Calculated properties

amorphous In-Ga-Zn oxide (In:Ga:Zn = 5:1:6), In atom (bonded to 6 O; to 5 O without the defect; 2.95 Å from the defect) at interstitial H (charge -1; as a hydroxyl; nearest metals Zn at 2.3 Å, In at 2.6 Å, In at 2.8 Å, Zn at 2.9 Å and In at 2.9 Å) by r2SCAN meta-GGA (remark: not checked against measurements; a learned potential made the glass; it may ionize in a larger cell; metals trap two of the electrons, and in HSE06 such forms are almost never as stable as charge +1; without the cell's charged background, about 0.2 eV higher per unit of positive charge; with the core hole its sign may differ) → initial-state In 1s binding-energy shift (relative to its element's mean in the defect-free film) -0.10 eV, initial-state In 1s binding-energy shift (relative to the same atom without the defect) -0.07 eV
amorphous 1:3:2 indium-gallium-zinc oxide, In atom (neighbours O at 2.05, 2.10, 2.11, 2.24 and 2.27 Å; nearest metal Ga at 3.03 Å; 4.26 Å from the defect) at an O vacancy (charge +1; the missing O was bonded to 1 In and 2 Zn; nearest metals In at 2.0 Å, Zn at 2.0 Å, Zn at 2.5 Å, In at 3.4 Å and In at 3.4 Å) by LAK on r2SCAN geometries (remark: a learned potential made the glass; this form is never the stable one in HSE06) → net s spin on the atom (in its PAW sphere) 0.002 electrons, net p spin on the atom (in its PAW sphere) 0.000 electrons, net d spin on the atom (in its PAW sphere) 0.000 electrons